{"compound": "Cd₃Se₂S", "space_group": "Cc", "method": "phonons at Γ and the response to a field (r²SCAN+rVV10)", "total (electronic + ionic) dielectric constant passed to AMSET": 9.6, "polar phonon effective energy ħω_eff [meV]": 29}
{"compound": "Na2ZnSiO4", "space_group": "Pc", "system": "temperature: 600, bands: hse06, carriers: electrons, doping: 19", "method": "phonons at Γ and the response to a field (r²SCAN)", "total (electronic + ionic) dielectric constant passed to AMSET": 5.8, "polar phonon effective energy ħω_eff [meV]": 61}
{"compound": "Ba3W2O9", "space_group": "R-3c", "method": "phonons at Γ and the response to a field (r²SCAN)", "total (electronic + ionic) dielectric constant passed to AMSET": 17.5, "polar phonon effective energy ħω_eff [meV]": 40}
{"compound": "ZnAlBS₄", "space_group": "I-4", "method": "phonons at Γ and the response to a field (r²SCAN)", "total (electronic + ionic) dielectric constant passed to AMSET": 7.7, "polar phonon effective energy ħω_eff [meV]": 43}
{"compound": "Sc₄C₃", "space_group": "I-43d", "method": "phonons at Γ and the response to a field (r²SCAN+rVV10)", "total (electronic + ionic) dielectric constant passed to AMSET": 51.1, "polar phonon effective energy ħω_eff [meV]": 57}
{"compound": "Sr3TaSb3O", "space_group": "Pnma", "method": "phonons at Γ and the response to a field (r²SCAN+rVV10)", "total (electronic + ionic) dielectric constant passed to AMSET": 12.9, "polar phonon effective energy ħω_eff [meV]": 20}
{"compound": "Li₂PbGeS₄", "space_group": "I-42m", "system": "temperature: 600, bands: hse06, carriers: holes, doping: 19", "method": "phonons at Γ and the response to a field (r²SCAN+rVV10)", "total (electronic + ionic) dielectric constant passed to AMSET": 66.0, "polar phonon effective energy ħω_eff [meV]": 20}
{"compound": "Sr₄SnN₄", "space_group": "P-1", "method": "phonons at Γ and the response to a field (r²SCAN+U)", "total (electronic + ionic) dielectric constant passed to AMSET": 17.1, "polar phonon effective energy ħω_eff [meV]": 46}
{"compound": "ilmenite-type TiSnO3", "space_group": "R-3", "method": "phonons at Γ and the response to a field (r²SCAN+U+rVV10)", "total (electronic + ionic) dielectric constant passed to AMSET": 21.2, "polar phonon effective energy ħω_eff [meV]": 73}
{"compound": "BaPb₃Te₄", "space_group": "R-3m", "system": "temperature: 600, bands: hse06, carriers: holes, doping: 19", "method": "phonons at Γ and the response to a field (r²SCAN+rVV10)", "total (electronic + ionic) dielectric constant passed to AMSET": 85.9, "polar phonon effective energy ħω_eff [meV]": 14}
{"compound": "CaMgZnAs₂", "space_group": "P3m1", "system": "temperature: 900, bands: hse06, carriers: electrons, doping: 19", "method": "phonons at Γ and the response to a field (r²SCAN+rVV10)", "total (electronic + ionic) dielectric constant passed to AMSET": 16.0, "polar phonon effective energy ħω_eff [meV]": 31}
{"compound": "MgSb2", "space_group": "I4122", "method": "phonons at Γ and the response to a field (r²SCAN)", "total (electronic + ionic) dielectric constant passed to AMSET": 17.2, "polar phonon effective energy ħω_eff [meV]": 19}
{"compound": "Mg2ZnO3", "space_group": "P-3m1", "method": "phonons at Γ and the response to a field (r²SCAN)", "total (electronic + ionic) dielectric constant passed to AMSET": 13.5, "polar phonon effective energy ħω_eff [meV]": 76}
{"compound": "ordered AgIn₀.₅Al₀.₅Se₂", "space_group": "I-4", "system": "temperature: 600, bands: hse06, carriers: holes, doping: 19", "method": "phonons at Γ and the response to a field (r²SCAN+rVV10)", "total (electronic + ionic) dielectric constant passed to AMSET": 9.6, "polar phonon effective energy ħω_eff [meV]": 24}
{"compound": "ordered Mg₀.₅Zn₀.₅SiAs₂", "space_group": "I-4", "system": "temperature: 600, bands: hse06, carriers: holes, doping: 19", "method": "phonons at Γ and the response to a field (r²SCAN)", "total (electronic + ionic) dielectric constant passed to AMSET": 11.9, "polar phonon effective energy ħω_eff [meV]": 38}
{"compound": "Zn2SiS4", "space_group": "I-4", "system": "temperature: 600, bands: hse06, carriers: holes, doping: 19", "method": "phonons at Γ and the response to a field (r²SCAN)", "total (electronic + ionic) dielectric constant passed to AMSET": 8.3, "polar phonon effective energy ħω_eff [meV]": 38}
{"compound": "calcium gallium sulfide (CaGa₂S₄)", "space_group": "Cccm", "method": "phonons at Γ and the response to a field (r²SCAN)", "total (electronic + ionic) dielectric constant passed to AMSET": 10.6, "polar phonon effective energy ħω_eff [meV]": 34}
{"compound": "YScSe₃", "space_group": "Pnma", "system": "temperature: 600, bands: hse06, carriers: electrons, doping: 19", "method": "phonons at Γ and the response to a field (r²SCAN+rVV10)", "total (electronic + ionic) dielectric constant passed to AMSET": 20.9, "polar phonon effective energy ħω_eff [meV]": 31}
{"compound": "CuBe2GaTe4", "space_group": "I-4", "system": "temperature: 600, bands: hse06, carriers: holes, doping: 19", "method": "phonons at Γ and the response to a field (r²SCAN)", "total (electronic + ionic) dielectric constant passed to AMSET": 10.3, "polar phonon effective energy ħω_eff [meV]": 32}
{"compound": "AsSe₂", "space_group": "P2₁", "system": "temperature: 600, bands: hse06, carriers: electrons, doping: 19", "method": "phonons at Γ and the response to a field (r²SCAN+rVV10)", "total (electronic + ionic) dielectric constant passed to AMSET": 14.2, "polar phonon effective energy ħω_eff [meV]": 16}
{"compound": "Na₃CuTe₂", "space_group": "Pnma", "method": "phonons at Γ and the response to a field (r²SCAN+rVV10)", "total (electronic + ionic) dielectric constant passed to AMSET": 9.4, "polar phonon effective energy ħω_eff [meV]": 21}
{"compound": "Al₂SiTe", "space_group": "I-42d", "system": "temperature: 600, carriers: electrons, doping: 19", "method": "phonons at Γ and the response to a field (r²SCAN+rVV10)", "total (electronic + ionic) dielectric constant passed to AMSET": 11.9, "polar phonon effective energy ħω_eff [meV]": 38}
{"compound": "YBiSe₃", "space_group": "R3m", "method": "phonons at Γ and the response to a field (r²SCAN+rVV10)", "total (electronic + ionic) dielectric constant passed to AMSET": 27.4, "polar phonon effective energy ħω_eff [meV]": 19}
{"compound": "LaGaSe2", "space_group": "Pm", "method": "phonons at Γ and the response to a field (r²SCAN)", "total (electronic + ionic) dielectric constant passed to AMSET": 21.2, "polar phonon effective energy ħω_eff [meV]": 23}